DFT results

We ran r2SCAN+rVV10 on UBi (R-3m) and found that its average U Bader charge is 1.46 e and its average Bi Bader charge is -1.46 e.